Calculations on quadruple perovskite CeCu3Fe4O12 (space group Im-3) with r²SCAN+U yield a mean Bader atomic volume of cerium of 14.6 Å^3, a mean Bader atomic volume of copper of 9.4 Å^3, a mean Bader atomic volume of iron of 7.2 Å^3 and a mean Bader atomic volume of oxygen of 10.9 Å^3. Calculations on monoclinic C₅H₅AgN₂O₄ (space group C2/c, no. 15) with r²SCAN+rVV10 yield a mean Bader atomic volume of silver of 19.0 Å^3, a mean Bader atomic volume of carbon of 9.6 Å^3, a mean Bader atomic volume of oxygen of 14.1 Å^3, a mean Bader atomic volume of nitrogen of 9.1 Å^3 and a mean Bader atomic volume of hydrogen of 5.1 Å^3.